Simulation summary

MS-B86bl gives W6RhNi in Pm-3 an electronic DOS in a window of about ±0.2 eV centered on the Fermi energy of 1.101 states/eV per atom.